Calculated properties

[r²SCAN] Ta4GaC2S (P-6m2): width of the photon-energy range with hyperbolic dispersion = 0.12 eV, mean imaginary part of the interband dielectric function from 800 to 2500 nm = 48
[r²SCAN] Y₃Cu₂ (#127): width of the photon-energy range with hyperbolic dispersion = 0.00 eV, mean imaginary part of the interband dielectric function from 800 to 2500 nm = 36
[r²SCAN] TiFe₂Ni₉ (#123): width of the photon-energy range with hyperbolic dispersion = 0.00 eV, mean imaginary part of the interband dielectric function from 800 to 2500 nm = 55
[r²SCAN] MgZn₁₀Ga₂ (#69): width of the photon-energy range with hyperbolic dispersion = 0.00 eV, mean imaginary part of the interband dielectric function from 800 to 2500 nm = 112
[r²SCAN] MgAg8In2 (C2/m): width of the photon-energy range with hyperbolic dispersion = 0.00 eV, mean imaginary part of the interband dielectric function from 800 to 2500 nm = 32
[r²SCAN] Sr₂NbO₄ (#139): width of the photon-energy range with hyperbolic dispersion = 0.58 eV, mean imaginary part of the interband dielectric function from 800 to 2500 nm = 1.8
[r²SCAN] ZrPd₂Zn₃ (#191): width of the photon-energy range with hyperbolic dispersion = 0.00 eV, mean imaginary part of the interband dielectric function from 800 to 2500 nm = 33
[r²SCAN] Sr₂Pd₄In₃ (#64): width of the photon-energy range with hyperbolic dispersion = 0.00 eV, mean imaginary part of the interband dielectric function from 800 to 2500 nm = 44
[r²SCAN] ScNi₂Al₂ (#129): width of the photon-energy range with hyperbolic dispersion = 0.00 eV, mean imaginary part of the interband dielectric function from 800 to 2500 nm = 43
[r²SCAN] Pd₂ZnAl₈ (#12): width of the photon-energy range with hyperbolic dispersion = 0.00 eV, mean imaginary part of the interband dielectric function from 800 to 2500 nm = 53
[r²SCAN] BaPt₂Sn (#59): width of the photon-energy range with hyperbolic dispersion = 0.59 eV, mean imaginary part of the interband dielectric function from 800 to 2500 nm = 31
[r²SCAN] Ba₂AuZn (#38): width of the photon-energy range with hyperbolic dispersion = 0.00 eV, mean imaginary part of the interband dielectric function from 800 to 2500 nm = 35
[r²SCAN] LaIr₂Ga₅ (#71): width of the photon-energy range with hyperbolic dispersion = 0.00 eV, mean imaginary part of the interband dielectric function from 800 to 2500 nm = 31
[r²SCAN] BaAuIn2Sn (Imm2): width of the photon-energy range with hyperbolic dispersion = 0.00 eV, mean imaginary part of the interband dielectric function from 800 to 2500 nm = 34
[r²SCAN] BaGdO₃ (#167): width of the photon-energy range with hyperbolic dispersion = 0.00 eV, mean imaginary part of the interband dielectric function from 800 to 2500 nm = 9.3
[r²SCAN] Y2MgCu3 (P-3m1): width of the photon-energy range with hyperbolic dispersion = 0.00 eV, mean imaginary part of the interband dielectric function from 800 to 2500 nm = 33
[r²SCAN] CuGaSn (#166): width of the photon-energy range with hyperbolic dispersion = 0.00 eV, mean imaginary part of the interband dielectric function from 800 to 2500 nm = 22
[r²SCAN] AgPdF₅ (#71): width of the photon-energy range with hyperbolic dispersion = 1.22 eV, mean imaginary part of the interband dielectric function from 800 to 2500 nm = 3.6
[r²SCAN] BaCa₂Ag₃ (#123): width of the photon-energy range with hyperbolic dispersion = 0.00 eV, mean imaginary part of the interband dielectric function from 800 to 2500 nm = 15
[r²SCAN] Ca3Ni3Zn8 (Immm): width of the photon-energy range with hyperbolic dispersion = 0.00 eV, mean imaginary part of the interband dielectric function from 800 to 2500 nm = 42
[r²SCAN] Y2HfAg (P4/mmm): width of the photon-energy range with hyperbolic dispersion = 0.00 eV, mean imaginary part of the interband dielectric function from 800 to 2500 nm = 34
[r²SCAN] HfRuZn₁₁ (#12): width of the photon-energy range with hyperbolic dispersion = 0.00 eV, mean imaginary part of the interband dielectric function from 800 to 2500 nm = 51
[r²SCAN] La₂Pt₉Ga (#65): width of the photon-energy range with hyperbolic dispersion = 0.00 eV, mean imaginary part of the interband dielectric function from 800 to 2500 nm = 47
[r²SCAN] Mg₄In₃ (#176): width of the photon-energy range with hyperbolic dispersion = 0.00 eV, mean imaginary part of the interband dielectric function from 800 to 2500 nm = 97